{"formula": "P_Mo substitution at the coincidence-site-lattice interface between tetragonal MoSi2(110) and β-Si3N4(0001)", "case": "one solute atom per 0.53 nm², matched at 3:1 surface cells, rotated by 29.9°, Si3N4 strained by 3.1% and 2.8%", "xc": "RPBE", "remark": "not checked against measurements; an idealized interface, with no sites tried inside the Si3N4", "min E_seg vs. substitutional solute in bulk MoSi2 (E_seg < 0: segregation favored) [eV]": -4.10}
{"formula": "Ti on the Si site at the (114)[1-10] symmetric tilt grain boundary in C11b MoSi2", "case": "substituting for Si 2.6 Å from the boundary plane, one solute atom per 0.81 nm²", "xc": "DFT-r2SCAN", "remark": "not checked against measurements", "solute binding energy relative to a substitutional site in bulk MoSi2, negative if bound [eV]": -0.42}